According to r²SCAN, a (11-21) slab of NbFeB (P-62m, no. 189) (top layer FeB, then Nb and, on the other side, top layer 2 B, then 2 Nb) has an average surface energy of 3.06 J/m^2 and a mean direction-averaged surface stress (tensile positive) of 2.1 N/m.

At the r²SCAN level, a (100) slab of RbCaFe<sub>4</sub>As<sub>4</sub> (P4/mmm, no. 123) (top layer RbFe<sub>2</sub>As<sub>2</sub>, then CaFe<sub>2</sub>As<sub>2</sub> and, on the other side, top layer CaFe<sub>2</sub>As<sub>2</sub>, then RbFe<sub>2</sub>As<sub>2</sub>) shows an average surface energy of 0.95 J/m^2 and a mean direction-averaged surface stress (tensile positive) of 0.0 N/m.

At the r²SCAN level, a (10-10) slab of YSc<sub>6</sub>Zr (P-6m2, no. 187) (top layer ScZr, then 2 Sc and, on the other side, top layer YSc, then 2 Sc) shows an average surface energy of 1.33 J/m^2 and a mean direction-averaged surface stress (tensile positive) of 0.8 N/m.

At the r²SCAN level, a (011) slab of VCr<sub>2</sub>Ga (Ama2, no. 40) (top layer half a plane of Cr, then Cr<sub>2</sub>Ga and, on the other side, top layer half a plane of Cr, then VCrGa) shows an average surface energy of 1.98 J/m^2 and a mean direction-averaged surface stress (tensile positive) of 1.0 N/m.

At the r²SCAN level, a (10-10) slab of EuCdSn (P6<sub>3</sub>mc, no. 186) (top layer CdSn, then CdSn and, on the other side, top layer 2 Eu, then CdSn) shows an average surface energy of 1.04 J/m^2 and a mean direction-averaged surface stress (tensile positive) of 0.2 N/m.

At the r²SCAN level, the (10-10) surface of Ti6AlSi (P-6m2) (ending in 2 Ti over TiAl and, on the other side, ending in 2 Ti over TiSi) shows an average surface energy of 2.23 J/m^2 and a mean direction-averaged surface stress (tensile positive) of 1.6 N/m.

According to r²SCAN, a (100) slab of Y<sub>2</sub>IrIn<sub>8</sub> (P4/mmm, no. 123) (top layer 5 In, then Y<sub>2</sub>IrIn<sub>3</sub> and, on the other side, top layer Y<sub>2</sub>IrIn<sub>3</sub>, then 5 In) has an average surface energy of 0.92 J/m^2 and a mean direction-averaged surface stress (tensile positive) of 1.8 N/m.

At the r²SCAN level, a (10-12) slab of DyAgPb (P6<sub>3</sub>mc, no. 186) (top layer half a plane of Ag, then Pb) shows an average surface energy of 1.04 J/m^2 and a mean direction-averaged surface stress (tensile positive) of 0.8 N/m.

According to r²SCAN, a (010) slab of Nb<sub>7</sub>B<sub>6</sub>C<sub>3</sub> (Cmmm, no. 65) (top layer NbC, then Nb and, on the other side, top layer NbC, then NbC and Nb) has an average surface energy of 1.93 J/m^2 and a mean direction-averaged surface stress (tensile positive) of 3.4 N/m.

According to r²SCAN, a (100) slab of CsCl-type ScAu (top layer Sc, then Au and, on the other side, top layer Au, then Sc) has an average surface energy of 1.59 J/m^2 and a mean direction-averaged surface stress (tensile positive) of 0.8 N/m.

At the r²SCAN level, a (112) slab of BaAg<sub>2</sub>GaSn (Imm2, no. 44) (top layer Ag, then Ag and BaSn and, on the other side, top layer Ga, then BaSn) shows an average surface energy of 0.63 J/m^2 and a mean direction-averaged surface stress (tensile positive) of 0.7 N/m.

At the r²SCAN level, a (110) slab of LuNi<sub>4</sub>Cd (F-43m, no. 216) (top layer LuNi<sub>2</sub>Cd, then 2 Ni and, on the other side, top layer 2 Ni, then LuNi<sub>2</sub>Cd) shows an average surface energy of 2.01 J/m^2 and a mean direction-averaged surface stress (tensile positive) of 1.4 N/m.

According to r²SCAN, a (0001) slab of Co<sub>2</sub>Al<sub>5</sub> (P6<sub>3</sub>/mmc, no. 194) (top layer Al, then 3 Al and, on the other side, top layer 3 Al, then Co<sub>4</sub>Al<sub>3</sub>) has an average surface energy of 1.61 J/m^2 and a mean direction-averaged surface stress (tensile positive) of 1.5 N/m.

At the r²SCAN level, a (01-12) slab of Mg<sub>2</sub>Rh<sub>3</sub>Sb<sub>2</sub> (R3m, no. 160) (top layer half a plane of Mg, then Mg and 2 Rh and, on the other side, top layer half a plane of Mg, then Rh) shows an average surface energy of 1.27 J/m^2 and a mean direction-averaged surface stress (tensile positive) of 0.7 N/m.

At the r²SCAN level, a (210) slab of TiTa<sub>3</sub>C<sub>4</sub> (Pm-3m, no. 221) (top layer Ta<sub>2</sub>C<sub>2</sub>, then TiTaC<sub>2</sub> and, on the other side, top layer TiTaC<sub>2</sub>, then Ta<sub>2</sub>C<sub>2</sub>) shows an average surface energy of 2.71 J/m^2 and a mean direction-averaged surface stress (tensile positive) of 1.9 N/m.

At the r2SCAN+rVV10 level, the (01-18) surface of GaAlSb2 (R3m) (ending in GaAlSb2 over GaAlSb2) shows an average surface energy of 0.73 J/m^2 and a mean direction-averaged surface stress (tensile positive) of 0.5 N/m.

At the r²SCAN level, a (100) slab of Bi<sub>10</sub>Mo<sub>3</sub>O<sub>24</sub> (C2, no. 5) (top layer O, then Bi and O and, on the other side, top layer BiO, then O) shows an average surface energy of 0.46 J/m^2, an empty surface state depth below E<sub>C</sub> of 0.23 eV and a mean direction-averaged surface stress (tensile positive) of -0.4 N/m.

At the r2SCAN+rVV10 level, a (10-116) slab of Cd<sub>4</sub>Te<sub>3</sub>Se (R3m, no. 160) (top layer Cd<sub>4</sub>Te<sub>3</sub>Se, then Cd<sub>4</sub>Te<sub>3</sub>Se) shows an average surface energy of 0.38 J/m^2 and a mean direction-averaged surface stress (tensile positive) of 0.3 N/m.

According to r²SCAN, the (101) surface of Zr2FeNiIr2Al2 (P-4m2) (ending in half a plane of FeNi over 2 Zr and, on the other side, ending in half a plane of FeNi over 2 Al) has an average surface energy of 2.02 J/m^2 and a mean direction-averaged surface stress (tensile positive) of 1.9 N/m.

At the r²SCAN level, a (0001) slab of Hf<sub>5</sub>Si<sub>3</sub>N (P6<sub>3</sub>/mcm, no. 193) (top layer Hf<sub>3</sub>Si<sub>3</sub>, then Hf<sub>2</sub>N and, on the other side, top layer Hf<sub>2</sub>N, then Hf<sub>3</sub>Si<sub>3</sub>) shows an average surface energy of 2.23 J/m^2 and a mean direction-averaged surface stress (tensile positive) of 1.2 N/m.

According to r²SCAN, a (010) slab of NiCu<sub>3</sub> (Cmmm, no. 65) (top layer 2 Cu, then NiCu and, on the other side, top layer NiCu, then 2 Cu) has an average surface energy of 2.01 J/m^2 and a mean direction-averaged surface stress (tensile positive) of 2.2 N/m.

According to r2SCAN+rVV10, a (01-12) slab of InCr<sub>3</sub>VTe<sub>8</sub> (R3m, no. 160) (top layer 2 Te, then Cr<sub>2</sub>Te<sub>2</sub> and, on the other side, top layer 2 Te, then CrTe<sub>2</sub>) has an average surface energy of 0.38 J/m^2 and a mean direction-averaged surface stress (tensile positive) of 1.0 N/m.

According to r²SCAN, the Pd2NdO4 (211) surface (I41/a) (Pd-terminated, with O beneath and, on the other side, O-terminated, with O and NdO beneath) has an average surface energy of 1.36 J/m^2 and a mean direction-averaged surface stress (tensile positive) of 1.3 N/m.

At the r2SCAN+rVV10 level, the AlMnAg2Se4 (101) surface (I-4) (Se-terminated, with Mn beneath and, on the other side, Ag-terminated, with Se beneath) shows an average surface energy of 0.53 J/m^2 and a mean direction-averaged surface stress (tensile positive) of 0.1 N/m.